First-principles data

With HSE06 hybrid DFT, we obtain for the F-Sr pair (F(O)–Sr(Hf)) in HfZrO4 (HZO) (space group Pc, #7) (polar orthorhombic phase, Hf and Zr in alternate (001) planes, charge 0, spin 1/2, on the O site with 2 Hf and 1 Zr at a mean 2.11 Å, about C1 symmetry, nucleus: Sr with 1 F at 2.25 Å and 7 O at 2.31 to 3.13 Å, part of the defect, 4.67 Å from the atom with the most spin) (remark: this charge is never the stable one; the defect's images may have set the spin's place) a ⁸⁷Sr quadrupolar coupling constant C_Q of -21.5 MHz, a η of 0.87, a N↑ − N↓ in the atom's Voronoi cell of 0.007 electrons, a s-projected spin magnetization within the atom's PAW sphere of 0.001 electrons, a PAW-sphere p spin population of the atom of 0.005 electrons and a d-projected spin magnetization within the atom's PAW sphere of 0.002 electrons.